Computed values

Within DFT (PBEsol), ordered Ge0.125Si0.875 in P3m1 ((10-10)-plane biaxial strain: -1.5%) is found to have an energy difference ΔE with respect to the unstrained lattice of 6.038 meV/atom and a mean in-plane normal stress in the tension-positive convention of -3.114 GPa.

β-Ti3Au was studied in r²SCAN-L, where its computed VBM–CBM gap equals 0.00 eV. When it is measured, the band gap is 0 eV (A15, a metal, no gap).